Simulation summary

compound & space group & case & method & remark & result & observed \\
\hline
RbVO$_2$ & No. 122 & - & r2SCAN & - & volume per atom 16.8 Å3/atom & - \\
Pb$_2$AlAsO$_6$ & No. 146 & - & r²SCAN+rVV10 & - & bulk modulus K 46 GPa & - \\
cesium tetrachloromercurate (Cs$_2$HgCl$_4$) & No. 139 & - & HSE06 & - & calculated bandgap energy 2.91 eV & - \\
Cs2MnF4 & I4/mmm & - & r²SCAN+U & - & volume per atom 19.8 Å3/atom & - \\
InSb & P-3m1 & - & r²SCAN+rVV10 & - & mass per unit volume 5.61 g/cm³; decomposition energy ΔE$_d$ (compound minus competing phases) 54 meV atom⁻¹; energy of cohesion 2.87 eV per atom; total density of states (TDOS) at E$_F$ 0.03 per eV per atom & InSb (F-43m): density = 5.77 g/cm³ (300 K), cohesive energy = 523 kJ/mol (298 K, enthalpy of atomization at 25 C) \\
RuAsPo & No. 14 & - & r2SCAN & - & net magnetic moment μ 0.00 Bohr magnetons per atom & - \\
BeGaAlO$_4$ & No. 160 & - & HSE06 & - & calculated minimum direct energy gap 5.81 eV & - \\
CeMnRu$_2$Si$_2$ & No. 65 & - & r2SCAN & - & largest atom-resolved magnetic moment 3.17 Bohr magnetons; μ_0M_s 0.30 T; magnitude of the spin polarization at the Fermi level 23 % & - \\
cesium lithium sulfate (CsLiSO$_4$) & No. 173 & - & r2SCAN & - & formation energy per atom -2.05 eV per atom & - \\
Tl$_4$SBr$_2$ & No. 99 & - & HSE06 & - & calculated minimum direct energy gap 1.93 eV & - \\
Ca4Bi2O & I4/mmm & - & r2SCAN & - & shear modulus G 33.8 GPa; Young's modulus of elasticity 83 GPa & - \\
La$_2$ThSnSe$_3$ & No. 9 & - & r²SCAN+rVV10 & - & volume per atom 27.5 Å3/atom & - \\
LiCuGaSe$_3$ & No. 9 & - & r2SCAN & - & mass per unit volume 4.70 g/cm³; energy of cohesion 3.34 eV per atom; total density of states (TDOS) at E$_F$ 0.65 per eV per atom & - \\
LiCu(CN)$_2$ & No. 156 & - & r2SCAN & - & net magnetic moment μ 0.00 Bohr magnetons per atom & - \\
rubidium tin bromide (RbSnBr$_3$) & No. 161 & - & HSE06 & - & calculated bandgap energy 2.73 eV & - \\
rubidium niobate (RbNbO$_3$) & No. 87 & - & r2SCAN & - & calculated bandgap energy 2.95 eV & - \\
Be$_5$Al & No. 216 & - & r2SCAN & - & volume per atom 9.2 Å3/atom & - \\
PdICl & Pc & - & rev-vdW-DF2 & - & mass per unit volume 5.53 g/cm³; decomposition energy ΔE$_d$ (compound minus competing phases) 23 meV atom⁻¹ & - \\
tetragonal KAuCl₂ & I4/mcm & - & r2SCAN & - & net magnetic moment μ 0.00 Bohr magnetons per atom & - \\
Sm$_2$CrN$_3$ & No. 71 & NSP calculation & PBE & - & formation energy per atom -1.10 eV per atom & - \\
La$_4$Mn$_2$P$_2$O$_5$ & No. 115 & - & r2SCAN & - & formation energy per atom -2.74 eV per atom & - \\
LiSmS$_2$ & No. 186 & - & HSE06 & 4f levels left out & calculated bandgap energy 2.76 eV & - \\
Hf$_2$Pd$_2$Hg & No. 127 & - & r2SCAN & - & mass per unit volume 13.68 g/cm³; energy of cohesion 4.83 eV per atom; total density of states (TDOS) at E$_F$ 0.614 per eV per atom & - \\
CsCo$_5$S$_4$ & No. 12 & - & r2SCAN & - & net magnetic moment μ 0.33 Bohr magnetons per atom & - \\
BeCr2O4 & Fd-3m & - & r²SCAN+U & - & calculated bandgap energy 3.21 eV & - \\
Li$_6$MgZrO$_6$ & No. 146 & - & r2SCAN & - & volume per atom 9.5 Å3/atom & - \\
VIrSi & No. 62 & - & r²SCAN with spin-orbit coupling in second variation & - & r2SCAN orbital moment on the atom with the largest magnetic moment 0.030 Bohr magnetons & - \\
LuAgOSe & No. 166 & - & r²SCAN+rVV10 & - & formation energy per atom -2.06 eV per atom & - \\
Zn$_3$(SO$_4$)$_2$(TeO$_3$) & No. 1 & - & r2SCAN & - & volume per atom 13.0 Å3/atom & - \\
Fe$_3$Ti$_5$O$_{12}$ & No. 1 & - & r²SCAN+U & - & volume per atom 10.6 Å3/atom & - \\
half-Heusler LiMgBi & - & - & HSE06 & - & calculated bandgap energy 1.12 eV & band gap = 0.4 eV (antifluorite type) \\
Rb$_2$BeTiO$_4$ & No. 20 & - & HSE06 & - & calculated bandgap energy 5.68 eV & - \\